Calculated properties

α-quartz silica, complex of a N-for-O substitution and F at an interstitial site, spin-polarized, total moment 1 μB at charge state +1 and 0 μB at charge state 0 by HISS (remark: such values missed their lab check) => vertical emission energy if radiative (electron capture at charge +1) 4.95 eV, vertical photoionization energy (electron release from charge 0) 8.23 eV, vertical emission energy if radiative (hole capture at charge 0) 0.74 eV, vertical photoionization energy (hole release from charge +1) 4.02 eV
interstitially incorporated Ti in amorphous HfSiO4, charge state q = +4, electron chemical potential at midgap, average over the cells' most stable sites by DD-PBE0 on r2SCAN geometries (remark: not checked against measurements; a learned potential made the glass) => solution energy (against a free Ti atom) -6.38 eV
cobalt (P63/mmc), freestanding (10-10) thin film (t = 2.98 nm), 28 atomic layers thick, Co termination on both sides, each cut 0.71 Å above the adjacent plane, at 300 K, current ∥ [1-210], atomic-sphere projection by PBEsol (remark: a lower magnetic state may have been missed) => share of the ballistic conductance (layer 7 from the top) 3.4 %, share of the ballistic conductance (layer 8 from the top) 3.6 %, share of the ballistic conductance (layer 9 from the top) 3.5 %, share of the ballistic conductance (layer 10 from the top) 3.5 %, share of the ballistic conductance (layer 11 from the top) 3.5 %, share of the ballistic conductance (layer 12 from the top) 3.6 %
H interstitial in an amorphous Ga-Zn mixed oxide (Ga:Zn = 1:2 by moles of metal), model 3 (156 atoms/cell) by HSE06 + transition-state theory with r2SCAN prefactors (remark: a learned potential made the glass; the activation energy is too high, to judge by measurements) => log10 of the defect's diffusivity in cm²/s (at 100 °C, Fermi level at the conduction band minimum, with trapping at charge -1) -18.3
interstitial B at the metastable form of the coincidence interface of C54 TiSi2(001) with N-terminated wurtzite AlN(000-1), 1 solute atom/0.79 nm², supercell matching 4:9 surface cells, rotation θ = 0.1°, ε(AlN) = 2.5%, 1.9%, with a < b < c by r²SCAN (remark: this method missed its lab check; an idealized interface, with no sites tried inside the AlN; the clean interface may be only metastable; may not be fully relaxed; the conductor would break within itself first; the fracture surfaces are metastable) => Rice-Wang change in the work of separation per solute atom (negative if embrittling) (solute on the TiSi2 fracture surface) -0.08 eV, change in the work of separation per area (solute on the TiSi2 fracture surface) -0.02 J/m²
bixbyite indium oxide, complex of a N-for-O substitution and a Zn-for-In substitution, charge +3, spin 1/2, on the In site with 6 O at a mean 2.19 Å, about C1 symmetry, nucleus: In with 5 O at 2.07 to 2.17 Å, 3.69 Å from the atom with the most spin by HSE06 => net spin on the atom (in its Voronoi cell) 0.001 electrons
4H-silicon carbide (P63mc), complex of an Al-for-Si substitution and a Mg-for-Si substitution, 4H polytype, charge 0, spin 3/2, on the hexagonal site of Si and the quasi-cubic site of Si, about Cs symmetry, nucleus: Al with 4 C at 1.96 to 1.99 Å, part of the defect, 1.96 Å from the atom with the most spin by PBEsol on HSE06 geometries => quadrupole coupling eQVzz/h of ²⁷Al 4.48 MHz, net spin on the atom (in its Voronoi cell) 0.017 electrons
rhombohedral perovskite lanthanum aluminate, C at an interstitial site, optimal growth conditions for doping, C at 0 eV on a chemical-potential scale where the pure element is 0 by r2SCAN with HSE06 band edges (remark: a lower state may be missing; not checked against measurements) => formation energy with Fermi level in mid gap 6.85 eV
one additional Ir atom in an amorphous SiO2 network carrying one OH group per six Si atoms, charge state 0, averaged over cells by r²SCAN (remark: the glass is a bond-switching model) => Bader charge of Ir (at the transition state of migration) 0.42 e, net spin moment (at the transition state of migration) 1 μB, distance from Ir to its nearest atom (at the transition state of migration) 1.57 Å, strain energy of the glass (at the transition state of migration) 5.77 eV
CH4 adsorbed on bare GaSb(110), coverage 0.63 per nm², intact by rev-vdW-DF2//r2SCAN+rVV10 (remark: the same calculation in r2SCAN+rVV10 missed its lab check) => adsorption energy (negative if bound) -0.14 eV
SiO2 on Si0.75Ge0.25(001) strained to Si, Si atom (bonded to 3 O at 1.63 to 1.65 Å and 1 Si at 2.38 Å; 2.2 Å from the defect's centre; 0.1 Å into the amorphous SiO2 from the interface) at a Si vacancy (charge 0; 2.0 Å into the Si0.75Ge0.25 from the interface) in a stack by r2SCAN ΔSCF on HSE06 geometries (remark: atoms' shifts narrowly missed their lab check; one small model of the interface; the alloy is an ordered stand-in; atoms move off their sites; the frozen core made Si's shifts 12% too large in test molecules) => core-level Si 2p binding-energy shift (relative to the same atom without the defect) 0.89 eV
cobalt aluminide (Pm-3m), compressed along the [111] axis, cell otherwise free to relax by r²SCAN (remark: past the first instability in r2SCAN) => distance between the Co-Al neighbours that the load stretches most (at 30% compressive strain) 2.534 Å
amorphous In-Ga-Zn oxide (In:Ga:Zn = 3:2:1), O atom (bonded to 2 In and 2 Ga; 2.39 Å from the defect) at interstitial H (charge -1; as H on metal; nearest metals In at 1.8 Å, In at 1.9 Å, Zn at 3.0 Å, In at 3.2 Å and Ga at 3.2 Å) by HSE06 on r2SCAN geometries (remark: such values missed their lab check; a learned potential made the glass; usually not the lowest form at this charge; includes a lasting rearrangement of the glass) => quadrupole coupling C_Q of ¹⁷O -2.61 MHz
pristine Ta(110) surface, etch step HBr(g) → Br (on 3 Ta) + H (on 3 Ta) (HBr breaking its H-Br bond), 1.23 nm² slab cell by r2SCAN+rVV10 (remark: not checked against measurements) => energy of the same dissociation (from the separated reactants to its lowest product found, which may be bonded otherwise than in the equation) -4.16 eV
gaseous CrO2(OH)2, name: dihydroxodioxochromium by G0W0@ωB97X-D3(BJ)//ωB97X-D3(BJ) (remark: not checked against measurements) => binding energy of occupied level 7 (counted from the highest, with levels of like energy grouped) 15.5 eV, binding energy of occupied level 8 (counted from the highest, with levels of like energy grouped) 17.8 eV, binding energy of occupied level 9 (counted from the highest, with levels of like energy grouped) 29.3 eV, binding energy of occupied level 10 (counted from the highest, with levels of like energy grouped) 31.4 eV
ordered Mg0.5Zn0.5Se (P-4m2), Er-for-Zn substitution, chemically ordered alloy, μ − μ_element = 0 eV for Er and 0 eV for Zn by r2SCAN+rVV10 with HSE06 band edges (remark: the guest's 4f shell is frozen; not checked against measurements) => formation energy with Fermi level at valence band top (charge +1) -3.62 eV, formation energy with Fermi level at valence band top (charge -1) 2.30 eV, formation energy with Fermi level in mid gap -2.15 eV